Computed values

## ordered BeTe$_{0.5}$Se$_{0.5}$ (Pna2$_1$, orthorhombic)
r²SCAN+rVV10 results
volume: 19.6 Å³ per atom

## Cr4MnAl2 (I4/mmm)
r2SCAN results
largest atomic moment: 3.39 μB
magnetisation: 0.00 T
size of the spin polarisation at Fermi level: 0.00 %

## Ca3LaNi2Co2N4 (P-4)
r2SCAN results
formation energy: -0.78 eV per atom

## CPN$_3$ (P3, trigonal)
r²SCAN+rVV10 results
remark: the magnetic order is undecided
largest atomic moment: 0.12 μB
magnetisation: 0.02 T
size of the spin polarisation at Fermi level: 7 %

## VPS$_3$ (R$\bar{3}$, rhombohedral)
r²SCAN+rVV10 results
bulk modulus: 36 GPa

## Zn$_2$FeScO$_5$ (P6$_3$mc, hexagonal)
r²SCAN+U results
formation energy: -2.31 eV per atom

## (321)-oriented Fe$_7$Si surface (Pm$\bar{3}$, cubic)
r2SCAN results
surface energy: 2.21 J/m²

## AgTiVO$_5$ (Cc, monoclinic)
r²SCAN+rVV10 results
computed least direct gap: 1.94 eV

## Fe$_2$Ir$_3$ (R$\bar{3}$m, rhombohedral)
r2SCAN results
bulk modulus: 275 GPa

## CsCe(BO$_3$)(CO$_3$) (P2/c, monoclinic)
r²SCAN+rVV10 results
volume: 14.4 Å³ per atom

## Nb$_{28}$V$_2$Si$_5$ (C2/m, monoclinic), spin polarisation off
r2SCAN results
formation energy: -0.20 eV per atom

## Cu$_4$AgZn$_4$Ga (P4/m, tetragonal)
the RPA on the bulk modulus (on r²SCAN's orbitals) results
bulk modulus by the RPA: 121 GPa